First-principles data

Within DFT-r2SCAN, HgPdPr in P-62m is found to have an optical dielectric constant (real part, 633 nm) of -1.4 and an imaginary part of the dielectric constant at a wavelength of 633 nm of 16. Within DFT-r2SCAN, Ca2Ga3Si in Cm is found to have a Vzz at the Si nucleus of 2.04 ×10²¹ V/m² and an asymmetry parameter of the electric field gradient at Si of 0.62. Within r2SCAN+rVV10, O3SnTi in I4/m is found to have a mh* (ab plane) of 0.69 mₑ and a hole effective mass along the c axis of 1.8 mₑ. Within DFT-r2SCAN, Ti6Pt5Zn in C2/m is found to have a heat of formation of -0.87 eV per atom. Within r2SCAN+rVV10, C16H15N in P21 is found to have a volume of 9.1 A^3/atom. Zr6PdGe2 in P-62m was studied in DFT-r2SCAN, where its average Zr Bader charge equals 1.00 e, its average Pd Bader charge equals -2.21 e and its average Ge Bader charge equals -1.90 e. Within DFT-r2SCAN, YSc3Pt2 in Pmc21 is found to have an Y 4d partial density of states at the Fermi level per eV per Y atom of 1.04, a Sc 3d partial density of states at the Fermi level per eV per Sc atom of 1.00 and a Pt 5d partial density of states at the Fermi level per eV per Pt atom of 0.11. Ce2K2MgSe6 in C2/m was studied in r2SCAN+rVV10 shifted to the HSE06 gap, where its calculated optical absorption onset relative to Eg equals 0.14 eV, its photon energy hν at the 10 per micron onset of direct absorption equals 2.29 eV, its direct contribution to the absorption coefficient at 589 nm equals 0.22 per μm and its ideal solar cell efficiency for a 0.5 μm thick absorber with direct absorption only equals 18.3 %. Within r2SCAN+U, NaBaFeCmO6 in F-43m is found to have a closest Fe–O contact distance of 1.96 angstrom, a nearest-neighbour distance d(Cm–O) of 2.10 angstrom, a closest Ba–O contact distance of 2.87 angstrom and a closest Na–O contact distance of 2.87 angstrom. Within DFT-r2SCAN, FeGe2Mn3 in Ibam is found to have a shear modulus of 30.0 GPa, a tensile modulus of 81.3 GPa, a Poisson's coefficient ν of 0.36, a theoretical density of 6.95 g/cm^3, a bulk modulus (K) of 93.2 GPa and a universal anisotropy index (5G_V/GR + KV/KR − 6) of 9.1. Within DFT-r2SCAN, Cu6FeSe8Ti in P-42m is found to have a number of electrons in occupied 4p states per Se atom of 4.7 and an occupied Se 4p band center relative to the Fermi level of -3.13 eV. TeO3 in P6322 was studied in DFT-r2SCAN, where its bulk modulus B0 equals 161 GPa. MoZnZr2 in P4/mmm was studied in DFT-r2SCAN, where its Zr 4d partial density of states at the Fermi level per eV per Zr atom equals 0.92, its Mo 4d partial density of states at the Fermi level per eV per Mo atom equals 1.00 and its Zn 3d partial density of states at the Fermi level per eV per Zn atom equals 0.020. Within r2SCAN+rVV10, BaBrKSe in P4/mmm is found to have a me* in the ab plane of 0.34 mₑ and an electron mass parallel to the c-axis of 2.6 mₑ. SrGdAl3O7 in Cmm2 was studied in DFT-r2SCAN, where its closest Al–O contact distance equals 1.72 angstrom, its closest Gd–O contact distance equals 2.28 angstrom and its closest Sr–O contact distance equals 2.53 angstrom. CoSO4 in I-4 was studied in r2SCAN+U, where its energy offset ΔE to the next same-spin valence band equals 0.20 eV.